[HSE06] Zr2NbFe2 (Immm, No. 71): computed bandgap energy = 0.0 eV
[PBEsol] ZrMnIrGe (F-43m, No. 216): computed bandgap energy = 0.3 eV